Computed values

formula	symmetry	method	remark	E$_{mix}$ (ref. Zn$_{2}$SeTe and Zn$_{2}$STe, both P$\bar{4}$m2) [meV atom⁻¹]
Zn4SeSTe2	P-42m	LDA	doubtful: it includes the strain energy of another functional's geometry	1.418